First-principles data

## HCl-covered Ge(100), 6.3 molecules/nm² adsorbed on the clean p(2×2) buckled-dimer reconstruction, 1.28 nm² cell
r2SCAN+rVV10 results
remark: a rebuilt layer, which a real surface needn't reach
mean Bader charge before the modification (lifted surface Ge bonded to 1 Cl and 2 H of the added atoms): 0.03 e
mean Bader charge after the modification (lifted surface Ge bonded to 1 Cl and 2 H of the added atoms): 1.20 e